DFT results

Task: estimate the r²SCAN on HSE06 geometries result for a complex of a cadmium dopant on a gallium site and a zinc dopant on a gallium site in zinc-blende GaP (charge -1, spin 1/2, about Cs symmetry, nucleus: P with 2 Ga at 2.31 Å, 1 Zn at 2.36 Å and 1 Cd at 2.55 Å, with the most spin) (remark: the isotropic part lacks core polarization).
Answer: isotropic hfcc a(³¹P) 95.5 MHz and dipolar ³¹P hyperfine coupling T (A∥ = A_iso + 2T) 96.2 MHz